Simulation summary

Q: What does transition-state theory on rev-vdW-DF2//r2SCAN+rVV10 give for the reaction C4H7O* + H2O → butanal + OH* at a full inhibitor layer of butanal (bound by butanal → C4H7O* + ½ H2; 3.8 per nm²) on bare (0001) face of ruthenium (1.57 nm² cell, gas at 10 Pa) (remark: r2SCAN+rVV10 missed its lab check on layers' densities and losses)?
A: The log10 of the reverse rate constant in s⁻¹ (250 °C) is 11.8 and the log10 of the reaction probability per collision (250 °C) is -5.5.

Q: What does transition-state theory on r2SCAN+rVV10 give for the reaction Hf(NMe2)4 → C8H23HfN4* + H* (by C-H scission, on the surface's metal atoms; Hf(NMe2)4 = tetrakis(dimethylamido)hafnium) on W(110) with a (2×1) array of threefold-coordinated O adatoms at a coverage of 0.5 ML (1.13 nm² cell, gas at 10 Pa) (remark: this method missed its lab check on sticking probabilities; with estimated vibrations)?
A: The log10 of the reverse rate constant in s⁻¹ (250 °C) is 10.1 and the log10 of the reaction probability per collision (250 °C) is 0.0.

Q: What does transition-state theory on r2SCAN+rVV10 give for the reaction RuO4 → RuO3* + O* at a full inhibitor layer of trimethoxy(phenyl)silane (bound by SiPh(OMe)3 → SiC8H11O2* + CH3O*; 1.1 per nm²), less one molecule per cell, on pristine TiN(100) (1.78 nm² cell, gas at 10 Pa) (remark: not checked against measurements; an unconfirmed saddle; other bonds change too; with estimated vibrations)?
A: The log10 of the reverse rate constant in s⁻¹ (250 °C) is -5.7 and the log10 of the reaction probability per collision (250 °C) is 0.0.

Q: What does transition-state theory on optB88-vdW//r2SCAN+rVV10 give for the reaction tBuCOOH → C5H9O* + O* + H* (in which further bonds part too; tBuCOOH = pivalic acid) on bare Mo(110) (1.12 nm² cell, gas at 10 Pa) (remark: r2SCAN+rVV10 missed its lab check on sticking probabilities; other bonds change too)?
A: The log10 of the reverse rate constant in s⁻¹ (250 °C) is -14.6.

Q: What does transition-state theory on optB88-vdW//r2SCAN+rVV10 give for the reaction CHO2* + H2O → HCOOH + OH* at a full inhibitor layer of HCOOH (bound by HCOOH → CHO2* + ½ H2; 6.7 per nm²) on bare (111) face of copper (1.48 nm² cell, gas at 10 Pa) (remark: r2SCAN+rVV10 missed its lab check on layers' densities and losses)?
A: The log10 of the reverse rate constant in s⁻¹ (250 °C) is 12.9 and the log10 of the reaction probability per collision (250 °C) is -1.9.

Q: What does transition-state theory on r2SCAN+rVV10 give for the reaction O-H* + HfCp(NMe2)3 → O-Hf(C5H5)(NMe2)2* + HNMe2 (HfCp(NMe2)3 = (cyclopentadienyl)tris(dimethylamido)hafnium) at a full inhibitor layer of bis(dimethylamino)dimethylsilane (bound by SiMe2(NMe2)2 + H* → SiC4H12N* + C2H7N; 2.1 per nm²) on amorphous SiO2 with 4.1 OH per nm² (1.45 nm² cell, gas at 10 Pa) (remark: not checked against measurements; an unconfirmed saddle; includes a rearrangement of the surface; one patch of a glass that a learned potential made; the slab has a lower form; with estimated vibrations)?
A: The log10 of the reverse rate constant in s⁻¹ (250 °C) is 4.9.

Task: estimate the transition-state theory on rev-vdW-DF2//r2SCAN+rVV10 result for the reaction O-H* + Ti(NMe2)4 → O-Ti(NMe2)3* + HNMe2 (Ti(NMe2)4 = tetrakis(dimethylamido)titanium) on amorphous HfO2 with 6.7×10¹⁴ OH/cm² (1.19 nm² cell, gas at 10 Pa) (remark: this method missed its lab check on sticking probabilities; one patch of a glass that a learned potential made; other bonds change too).
Answer: log10 of the reverse rate constant in s⁻¹ (250 °C) 8.1 and log10 of the reaction probability per collision (250 °C) 0.0

Q: What does transition-state theory on r2SCAN+rVV10 give for the reaction N-H* + GeCl4 → N-GeCl3* + HCl on non-crystalline Si3N4 with 4.3 surface NH2 and 4.3 surface NH per square nanometer (1.16 nm² cell, gas at 10 Pa) (remark: this method missed its lab check on sticking probabilities; its edge-sharing tetrahedra may be unusually reactive; one patch of a glass that a learned potential made; the adsorbed by-product has given its proton to another atom; the slab has a lower form)?
A: The log10 of the reverse rate constant in s⁻¹ (250 °C) is 11.1.

Task: estimate the transition-state theory on optB88-vdW//r2SCAN+rVV10 result for the reaction O-H* + WCl5 → O-WCl4* + HCl at a full inhibitor layer of acetylacetone (enol) (bound by Hacac + OH* → C5H7O2* + H2O; 3.6 per nm²), less one molecule per cell, on amorphous Al2O3 with 7.2×10¹⁴ OH/cm² (1.11 nm² cell, gas at 10 Pa) (remark: not checked against measurements; a product has no bond to the surface, and might desorb; a surface atom is drawn up, over an unknown barrier; from a constrained structure, not a true saddle; one patch of a glass that a learned potential made; the slab has a lower form; the top may be a constrained point on the way into the layer; with estimated vibrations).
Answer: log10 of the reverse rate constant in s⁻¹ (400 °C) 2.8